When the (110) surface of RhPtGe in F-43m (10.1 Å film) is calculated with PBEsol, the calculated band gap is 0.00 eV.

We ran rVV10 on a sheet of NiSe in R-3m (1 layer) and found that its calculated band gap is 0.00 eV.

We ran HSE06 on the NaIO₃(100) surface in #62 (12.8 Å thick layer) and found that its calculated band gap is 5.02 eV.

When the BaRuZnP(100) surface in #129 (4.0 Å thick layer) is calculated with HSE06, the calculated band gap is 0.00 eV.

We ran HISS on a film, in (112̄0) orientation, of SrAgCu (around 11 Å in thickness) and found that its calculated band gap is 0.00 eV.

We ran HSE12s on the (110) surface of K2Se5 in C2/m (12.3 Å film) and found that its calculated band gap is 2.07 eV.

When Sc₃Co₂Si₄ in #12 is calculated with PBEsol, the calculated band gap is 0.00 eV.

We ran HSE06 on Mg₄Zr₄Pd₇Pt in #8 and found that its calculated band gap is 0.00 eV.

When the (110) surface of TiV2Ir in F-43m (4.3 Å film) is calculated with HSE06, the calculated band gap is 0.00 eV.

We ran LDA on the SbAlTe₃(100) surface in #2 (8.1 Å thick layer) and found that its calculated band gap is 1.09 eV.

We ran TASK on the ScInS₂(112̄0) surface in #166 (3.7 Å thick layer) and found that its calculated band gap is 3.13 eV.

When Hf₅TiTe₆ in #189 is calculated with HSE06, the calculated band gap is 0.00 eV.

We ran HSE06 on the CsAlSe₂(001) surface in #15 (11.1 Å thick layer) and found that its calculated band gap is 3.51 eV.

We ran HSE06 on Zr₃ZnP in #63 and found that its calculated band gap is 0.00 eV.

When SbNSe in #14 is calculated with CAM-B3LYP, the calculated band gap is 3.93 eV.

When a film, in (100) orientation, of Ta₃WMo₂ (roughly 9 angstroms thick, using the ordered phase's crystallographic axes) is calculated with HSE06, the calculated band gap is 0.00 eV.

We ran LDA on UCuGa in #194 and found that its calculated band gap is 0.00 eV.

We ran HSE06 on the (001) surface of SrAuP in P213 (6.5 Å film) and found that its calculated band gap is 0.44 eV.

We ran r2SCAN+rVV10 on Co₂ZnSi in #225 and found that its calculated band gap is 0.00 eV.

We ran LDA on ZnPbAsSb in #24 and found that its calculated band gap is 0.00 eV.

When a film, in (311) orientation, of IrSn₂ (around 8 Å in thickness) is calculated with HISS, the calculated band gap is 0.00 eV.

We ran PBEsol on the NbRh₂Al(110) surface in #123 (8.1 Å thick layer) and found that its calculated band gap is 0.00 eV.

When the (110) surface of Ca2AgIn in Fm-3m (5.3 Å film) is calculated with r2SCAN, the calculated band gap is 0.00 eV.

We ran r2SCAN+D3(BJ) on the SrTiO₃(101̄1) surface in #148 (17.8 Å thick layer) and found that its calculated band gap is 3.98 eV. Experimentally, bulk SrTiO3 (cubic perovskite, Pm-3m) has a band gap of 3.3 eV (indirect, approximate).

We ran HSE06 on Mg₂Pd₃Sn in #164 and found that its calculated band gap is 0.00 eV.

We ran LDA (VWN) on Rh6CoNiAl8 in I4/mmm and found that its calculated band gap is 0.00 eV.

When a film, in (112̄0) orientation, of Sc₂SiS (film thickness ~7 Å, {110}-oriented with respect to the parent cubic axes, Y in place of the outermost Sc) is calculated with mTASK, the calculated band gap is 0.00 eV.

When the CaCuO₂(001) surface in #63 (3.8 Å thick layer) is calculated with PBEsol, the calculated band gap is 0.37 eV. As measured, bulk CaCuO2 (P4/mmm) has a band gap of 1.5 eV.

When the Sc₆SiS₅(010) surface in #12 (16.5 Å thick layer) is calculated with EV93, the calculated band gap is 0.00 eV.

When Sc₄InGa in #38 is calculated with PBEsol, the calculated band gap is 0.00 eV.

We ran HISS on the AgAt(110) surface in #216 (11.7 Å thick layer) (remark: doubtful: the cells may differ in a second way, such as a distortion that only some of them made, so their differences needn't come from the stated change) and found that its calculated band gap is 2.02 eV.

When the La₂AgCu(100) surface in #31 (7.0 Å thick layer) is calculated with HISS+SOC, the calculated band gap is 0.00 eV.